| Formula | Symmetry | Case | lab value | Functional | Remark | Result |
|---|---|---|---|---|---|---|
| Fe2O3 | C2/m | - | Fe2O3 (haematite, R-3c): formation enthalpy -824.2 kJ/mol (298.15 K) | HSE06 hybrid DFT | - | enthalpy of formation -1.69 eV per atom |
| (111)-oriented cubic Ni7Pt surface | Fm-3m | - | - | r2SCAN meta-GGA | on the Ni side of (111), next to Ni | r2SCAN N2* dissociation barrier 1.97 eV; kinetic barrier to dissociative adsorption of N2 gas with the r2SCAN meta-GGA 1.46 eV; E_ads(dissociated N2, adjacent fragments, r2SCAN) 0.39 eV; r2SCAN saddle-point energy for N2 dissociation 1.460 eV |
| Bi2SbSe3 | P-3m1 | - | - | r2SCAN+rVV10 | - | enthalpy of formation -0.36 eV per atom |
| monoclinic BeSi4O9 | C2 | - | - | r2SCAN meta-GGA | - | net magnetization 0.00 Bohr magnetons per atom |
| (001)-oriented tetragonal ordered Mg0.5Cd0.5Se surface | P-4m2 | - | - | r2SCAN+rVV10 | - | surface energy σ 0.63 J/m^2 |
| orthorhombic BaNb2O4 | P212121 | - | - | r2SCAN meta-GGA | - | B0 152 GPa |
| Rb4AsBr3 | P21 | (20-1) surface | - | r2SCAN+rVV10 | - | surface energy σ 0.19 J/m^2 |
| tetragonal VWHg | P4/nmm | - | - | r2SCAN meta-GGA | - | cell volume per atom 17.1 Å3/atom |
| monoclinic Sr(HS2)(SH) | P21 | - | - | HSE06 hybrid DFT | - | calculated band-gap energy 2.59 eV |
| La2Co14B | P42/mnm | - | - | r2SCAN meta-GGA | - | B0 134 GPa |
| orthorhombic (NO2)IrF6 | Cmmm | - | - | r2SCAN+rVV10 | - | enthalpy of formation -1.27 eV per atom |
| (H3O)3(N2O5)(NO3)3 | P1 | - | - | r2SCAN+rVV10 | - | density 1.85 g cm⁻³; energy above the lowest-energy combination of other phases 22 meV per atom; energy of cohesion 3.62 eV per atom |